DFT results

r²SCAN+rVV10 gives AsBi$_{3}$S$_{3}$ (No. 160) (temperature: 300) a 4-phonon to total scattering rate ratio for heat-carrying modes (phonon BTE, r2SCAN, 300 K) of 12.6 % and a κ-weighted median phonon MFP (r2SCAN, BTE, 300 K) of 23.8 nm. r2SCAN predicts that Ca4Al6O12Te (I-43m) has a 4-phonon to total scattering rate ratio for heat-carrying modes (phonon BTE, r2SCAN, 300 K) of 20.0 %.